Computed values

formula  space group  system  method  remark  result  observed
L21 Ni2ZnGe  -  -  r2SCAN  -  one-dimensional rms displacement of Ni atoms at 0 K 0.051 Å; one-dimensional rms displacement of Zn atoms at 0 K 0.044 Å; one-dimensional rms displacement of Ge atoms at 0 K 0.041 Å  -
Fe5B2  Cmmm, #65  -  r2SCAN  -  Fe phonon band center 241 cm^-1; B phonon band center 597 cm^-1  -
MnGeSe3  R-3, #148  temperature: 600 K  r2SCAN+rVV10  -  third- to second-order force ratio F_3/F_2 in percent at classical thermal displacements 28; 4ph percentage of the scattering rate of heat-carrying modes 13; 100 × κ_C/(κ_P + κ_C) 10  -
Sr2PdHfO6  P21/c  at 300 K  r2SCAN  -  third- to second-order force ratio F_3/F_2 in percent at classical thermal displacements 15; 4ph percentage of the scattering rate of heat-carrying modes 9; 100 × κ_C/(κ_P + κ_C) 13  -
Y6MgSi2S14  P3, #143  -  r2SCAN  -  refractive index for light polarized perpendicular to the c axis 2.524; refractive index for polarisation parallel to the c-axis 2.538  -
lithium sodalite (Li4Al3Si3O12Cl)  -  -  r2SCAN  -  maximum longitudinal piezoelectric stress coefficient 0.24 C m⁻²; maximum longitudinal piezoelectric strain constant 2.6 pC/N; largest shear piezoelectric modulus d 4.5 pC/N; hydrostatic piezoelectric strain coefficient (magnitude) 0.0 pC/N; maximum longitudinal piezoelectric voltage coefficient 56.0 mV m/N; max. coupling kt² 1.0 %  -
YSnF7  P21/c, #14  holes  r2SCAN + SOC  The holes are so heavy that they may hop rather than move in bands, which the calculation assumes  S at carrier concentration 1e+18 cm⁻³ and T = 900 K 880 μV/K; S at carrier concentration 1e+19 cm⁻³ and T = 900 K 682 μV/K; S at carrier concentration 1e+20 cm⁻³ and T = 900 K 484 μV/K; S at carrier concentration 1e+21 cm⁻³ and T = 900 K 288 μV/K  -
ScIr2In  P4/mmm, #123  -  PBEsol + SOC  -  T_c assuming an effective Coulomb repulsion μ* of 0.10 0.00 K; T_c assuming an effective Coulomb repulsion μ* of 0.16 0.00 K  -
BaBiBO4  P21/m  at 300 K  r2SCAN  -  median group velocity v_g of the heat carriers in the direction of maximum thermal conductivity 1.7 km s⁻¹; median lifetime of phonons carrying heat along the best-conducting direction 6.6 ps  -
YAl2Si2  P-3m1, #164  -  r2SCAN  -  vib. free energy (50 K) 45 meV per atom; vib. free energy (100 K) 43 meV per atom; vib. free energy (200 K) 31 meV per atom; vib. free energy (298 K) 9 meV per atom; vib. free energy (600 K) -98 meV per atom; vib. free energy (1000 K) -298 meV per atom  -
RbGaCl4  Pnma, #62  -  r2SCAN+rVV10  has imaginary modes  softest phonon mode frequency (negative if unstable) -27 cm^-1; maximum phonon wavenumber 410 cm^-1; highest LO phonon frequency at Γ 410 cm^-1  -
ordered GeTe0.25Se0.75  R3m, #160  -  r2SCAN + SOC  The undoped crystal's own electrons and holes change the coefficient by 10 μV/K or more up to 10¹⁸ per cm³ at 300 K, up to 10¹⁹ at 600 K and up to 10²⁰ at 900 K, and the second set's often at heavier doping and lower temperature too. Those values hang on the gap, and on giving electrons and holes the same relaxation time. r2SCAN usually makes a gap too narrow. HSE06 gives these bands a gap of 0.21 eV  intrinsic carrier concentration n_i at T = 300 K 6.7e+17 cm^-3; intrinsic carrier concentration n_i at T = 600 K 7.4e+18 cm^-3; intrinsic carrier concentration n_i at T = 900 K 2.4e+19 cm^-3  -
BrCl  Cmcm, #63  holes  HSE06 + SOC  -  (S²σ/τ)_max at T = 300 K 28 ×10¹⁰ W/(m K² s); (S²σ/τ)_max at T = 600 K 62 ×10¹⁰ W/(m K² s); (S²σ/τ)_max at T = 900 K 74 ×10¹⁰ W/(m K² s)  -
ZnC6H2O4N2·2H2O  P-1, #2  -  r2SCAN+rVV10  -  average on-site force constant of Zn 144 N/m; average on-site force constant of C 825 N/m; average on-site force constant of O 466 N/m; average on-site force constant of N 649 N/m; average on-site force constant of H 241 N/m  -
Bi2SeS2  R-3m, #166  electrons  HSE06 + SOC  -  S at carrier concentration 1e+18 cm⁻³ and T = 600 K -421 μV/K; S at carrier concentration 1e+19 cm⁻³ and T = 600 K -237 μV/K; S at carrier concentration 1e+20 cm⁻³ and T = 600 K -90 μV/K  -
delta-GeS2  I41/acd, #142  holes  r2SCAN + SOC  -  S at carrier concentration 1e+18 cm⁻³ and T = 900 K 758 μV/K; S at carrier concentration 1e+19 cm⁻³ and T = 900 K 560 μV/K; S at carrier concentration 1e+20 cm⁻³ and T = 900 K 361 μV/K; S at carrier concentration 1e+21 cm⁻³ and T = 900 K 162 μV/K  -
CaTi5O11  Pnma  -  r2SCAN  -  vib. free energy (50 K) 71 meV per atom; vib. free energy (100 K) 70 meV per atom; vib. free energy (200 K) 63 meV per atom; vib. free energy (298 K) 49 meV per atom; vib. free energy (600 K) -31 meV per atom; vib. free energy (1000 K) -190 meV per atom  -
WMo  Fd-3m  -  r2SCAN  -  ħω_p 7.5 eV; root mean square electron velocity on the Fermi surface 0.89 ×10⁶ m/s; Fermi-level density of states g(E_F) summed over spin 0.43 per eV per atom; electron–phonon coupling constant λ 0.31; λ_tr 0.31; energy below which phonons contribute 50% of the transport coupling constant λ_tr 21 meV  -
scheelite-type HfSiO4  -  -  r2SCAN  -  calculated band-gap energy 5.47 eV  HfSiO4 (amorphous): band gap = 6.0 eV
La3WO6(BO3)  P63, #173  -  r2SCAN  without LO-TO splitting  top zone-centre optical mode 1285 cm^-1  -
TbWB4  Pbam, #55  temperature: 300 K  r2SCAN  -  κ_L along a 39 W/m·K; lattice thermal conductivity along the b axis 34 W/m·K; lattice thermal conductivity along the c axis 48 W/m·K  -
NaLaCoWO6  P21, #4  temperature: 300 K  r2SCAN+U  -  lattice heat conductivity 2.9 W/m·K; lattice thermal conductivity κ_pure of isotopically pure material 2.9 W/m·K; lattice thermal conductivity of a polycrystal with 100 nm grains 2.2 W/m·K; lattice contribution to the thermal diffusivity 1.1 mm²/s; volumetric heat capacity at constant volume 2.73 MJ/(m³ K); heat-capacity-weighted phonon–phonon linewidth in per cent of frequency 3.1  -
Nb2Si2O8(SO4)  Cc, #9  -  HSE06  -  high-frequency dielectric constant 3.01; n 1.73; linear birefringence 0.037; optical reflectivity at photon energies below E_g 0.072; electronic polarisability 24.0 Å³ per formula unit  -
α-MnTe  P63/mmc  -  r2SCAN+rVV10  -  average on-site force constant of Mn 52 N/m; average on-site force constant of Te 87 N/m  -